Formula	Symmetry	Case	Method	Remark	Result	measured
β-silicon carbide	-	substitutional boron impurity at the carbon site, substituted fraction x = 1/16	DFT (PBEsol)	doubtful	net magnetic moment of the simulation cell (spin only) 0.329 μB; maximum local spin moment 0.049 μB	-
(100)-oriented Pt2GeSi surface	Pmma	d_slab = 7.3 Å	vdW-DF-C09	-	mean density of states in a window of roughly ±0.2 eV centred on E_F 0.268 states/eV per atom	-
Mo2WSe3Te3	Cm	-	PBE+D3(BJ)	-	formation energy -0.40 eV atom⁻¹	-
SnSi7	Fmm2	-	GFN1-xTB (tight binding)	-	atomic volume 22.9 Å^3/atom	-
α-quartz SiO2	P3221	(0001) surface, 10.9 Å film	DFT-LDA	-	electron affinity χ 4.44 eV	SiO2 (amorphous): electron affinity = 0.9 eV (300 K, approximate)
Ba3ZrSnO7	I4mm	neutral vacancy on the oxygen sublattice (next to 1 Sn), 24 atoms/cell	DFT (PBE)	-	largest atomic shift in the host crystal 0.123 angstrom	-
B4N3P	R-3m	sheet, 3 layers	PBE+D3(BJ)	doubtful	electron affinity χ 3.15 eV	-
SnSi3CGe3	Pmm2	neutral tin-on-silicon antisite defect (next to 2 C), 32-atom supercell, referenced to the pure elements	DFT-LDA	doubtful: it includes the strain energy of another functional's geometry	energy of formation -0.15 eV	-
(010)-oriented PtNiSi2 surface	Pmc21	d_slab = 11.6 Å	PET-OMat-S (machine-learned potential)	-	surface energy σ 1.84 J/m²	-
copper diselenide (CuSe2)	Pnnm	(100)-oriented surface, d_slab = 12.7 Å	DFT (PBE)	-	vacuum work function 5.03 eV	-
MgZnAl4O8	I-4m2	substitutional germanium impurity at the aluminum site, substituted fraction x = 1/8	MACE-MPA-0+D3(BJ) (machine-learned potential)	-	substitution energy 4.74 eV	-
GeSiO4	P21	neutral vacancy on the silicon sublattice, 24 atoms/cell	DFT (PBEsol)	-	mean outward displacement of first-shell atoms from the defect site -0.253 angstrom; largest atomic shift in the host crystal 0.636 angstrom	-
AgPTe3	C2/m	-	r2SCAN meta-GGA	-	mean density of states in a window of roughly ±0.4 eV centred on E_F 0.177 states/eV per atom	-
TaNbP4	Cm	neutral tantalum-on-niobium antisite defect, 36-atom supercell, referenced to the pure elements	TPSS	doubtful: it includes the strain energy of another functional's geometry	energy of formation 0.00 eV	-
ZrTiGe2Si2	F222	-	DFT (PBEsol)	-	atomic volume 15.9 Å^3/atom	-
(010)-oriented Si4C3Ge surface	Cm	d_slab = 8.1 Å	PBE+D3	doubtful: it includes the strain energy of another functional's geometry	surface energy σ 1.11 J/m²	-
titanium aluminide (TiAl)	C2/m	-	optB86b-vdW	-	mean density of states in a window of roughly ±0.2 eV centred on E_F 0.650 states/eV per atom; mean Fermi speed 3.318 10⁵ m/s	-
InGaSeTe	R3m	sheet, 2 layers	SCAN	doubtful	IP 5.41 eV	-
gallium bismuthide (GaBi)	P4/nmm	(001)-oriented surface, d_slab = 4.7 Å	SCAN	doubtful: it includes the strain energy of another functional's geometry	surface energy σ 0.23 J/m²	-
ZrN	P63/mmc	-	DFT-LDA	-	mean density of states in a window of roughly ±0.2 eV centred on E_F 0.369 states/eV per atom	-
GeBi2Sb2Te7	P3m1	Sn substituting for Sb (site 1 of 2), 1 in 6	r2SCAN meta-GGA	doubtful: it includes the strain energy of another functional's geometry	substitution energy -0.11 eV	-
(100)-oriented CuAs2 surface	Pnnm	d_slab = 7.1 Å	DFT (PBE)	-	mean density of states in a window of roughly ±0.2 eV centred on E_F 0.350 states/eV per atom	-
SZO (SrZrO3)	Imma	-	HSE06@PBE	-	theoretical maximum bandgap in the neighbourhood of the Fermi energy 5.439 eV; theoretical E_LUMO − E_HOMO 5.439 eV	-
La2Al3In	Pmm2	substitutional mercury impurity at the aluminum site (next to 3 Al), substituted fraction x = 1/12	r2SCAN meta-GGA	doubtful: it includes the strain energy of another functional's geometry	substitution energy -0.06 eV	-